First-principles data

SiC [P6<sub>3</sub>mc], Mo_Si at the Si core of the basal-plane 90° Shockley partial dislocation, 4H polytype, Burgers vector 1/3⟨1-100⟩, line along ⟨11-20⟩, glide plane (0001), core structure: glide set, with the double-period reconstruction, one defect per 12.3 Å of line
functional: dielectric-dependent r2SCAN hybrid on r2SCAN geometries
remark: the same calculation in r2SCAN missed its lab check in Si
binding energy to the dislocation (positive if they attract, charge 0): 1.12 eV